First-principles data

Formula  Space group  System  Method  Remark  Result
diamond cubic Si  Fd-3m  Au on Si's site next to interstitial H, charge +1, C1 symmetry, local vibrational mode: the highest of 2, mainly a stretch of Au-H  r2SCAN meta-GGA  a nearby empty level may soften the modes too much  H→D isotope shift of the defect's harmonic vibrational frequency -439.3 1/cm; H/D wavenumber ratio in the harmonic approximation on deuteration of the defect 1.409
wurtzite GaN  No. 186  calcium–lithium defect pair (CaGa–LiGa), charge -2, Cs symmetry, local vibrational mode: the 4th highest of 5 found about its light atoms, in a phonon gap  r2SCAN meta-GGA  its lab check passed, but had no case like this; the defect has a further local mode, which wasn't calculated; further local modes may be missing  harmonic frequency shift on replacing the defect's ⁷Li with ⁶Li 8.0 1/cm
4H-SiC  P63mc  P on Si's site next to interstitial H, 4H polytype, charge 0, Cs symmetry, local vibrational mode: the highest of 5  r2SCAN meta-GGA  -  H→D isotope shift of the defect's harmonic vibrational frequency -434.9 1/cm; H/D wavenumber ratio in the harmonic approximation on deuteration of the defect 1.377
α-quartz SiO2  -  nitrogen–zirconium defect pair (NO–ZrSi), charge +2, C1 symmetry, local vibrational mode: the only one, mainly a stretch of O-N  r2SCAN meta-GGA  its lab check passed, but had no case like this; may lie within the host's longitudinal optical band  harmonic ¹⁴N → ¹⁵N isotope shift for the defect N atom -24.5 1/cm; harmonic wavenumber shift Δν for ¹⁸O-for-¹⁶O substitution at one oxygen atom 1.33 Å from the defect's nitrogen -27.0 1/cm
monoclinic HfO2  P21/c  interstitial H, charge -1, C1 symmetry, local vibrational mode: the 2nd highest of 3  r2SCAN meta-GGA  -  H→D isotope shift of the defect's harmonic vibrational frequency -394.6 1/cm; H/D wavenumber ratio in the harmonic approximation on deuteration of the defect 1.392